We ran r2SCAN on La substituting for Hf at the (-111) twin boundary in monoclinic HfO2 (substituting for Hf 0.6 Å from the boundary plane, charge -1, one solute atom per 1.32 nm²) (remark: not checked against measurements; no finite-size charge correction; the two grains differ in potential) and found that its segregation energy from a substitutional site in bulk HfO2 (negative if bound) is -0.26 eV.